Computed values

Task: estimate the HSE06 result for a Cl-for-O substitution neighboring H in an interstitial position (Cl_{O}–H_{i}) in monoclinic ZrO2 (charge +1, spin 1/2, on the O site with 3 Zr at a mean 2.09 Å, about C1 symmetry, nucleus: O with 4 Zr at 2.15 to 2.25 Å, 2.17 Å from the atom with the most spin) (remark: this charge is never the stable one).
Answer: principal ¹⁷O hyperfine value (smallest in size) 2.73 MHz, principal ¹⁷O hyperfine value (middle in size) 4.13 MHz, principal ¹⁷O hyperfine value (largest in size) -5.98 MHz and core-polarization part of the isotropic ¹⁷O hyperfine coupling 0.96 MHz

Task: estimate the HSE06 result for Bi on Hf's site in monoclinic HfO2 (P21/c) (charge 0, spin 1/2, about C1 symmetry, nucleus: O with 2 Hf at 2.06 to 2.07 Å and 1 Bi at 2.19 Å, 2.19 Å from the atom with the most spin) (remark: this charge is never the stable one).
Answer: principal ¹⁷O hyperfine value (smallest in size) -2.59 MHz, principal ¹⁷O hyperfine value (middle in size) -2.77 MHz, principal ¹⁷O hyperfine value (largest in size) -43.2 MHz and core-polarization part of the isotropic ¹⁷O hyperfine coupling 11.2 MHz

Q: What does HSE06 give for S on O's site next to a vacancy of O in β-Ga2O3 (C2/m) (charge +1, spin 1/2, on the O site with 3 Ga at a mean 1.91 Å and the O site with 3 Ga at a mean 1.91 Å, about C1 symmetry, nucleus: O with 3 Ga at 1.84 to 1.95 Å, 1.86 Å from the atom with the most spin) (remark: this charge is never the stable one)?
A: The principal ¹⁷O hyperfine value (smallest in size) is -45.9 MHz, the principal ¹⁷O hyperfine value (middle in size) is -46.5 MHz, the principal ¹⁷O hyperfine value (largest in size) is -78.9 MHz and the core-polarization part of the isotropic ¹⁷O hyperfine coupling is 8.08 MHz.